First-principles data

DFT-PBEsol run on TlGaMgSe2Te2 [C2] finished: heat of formation = -0.5 eV/atom
AM05 run on PbIn2BaO6 [R-3] finished: calculated lowest direct bandgap = 2.001 eV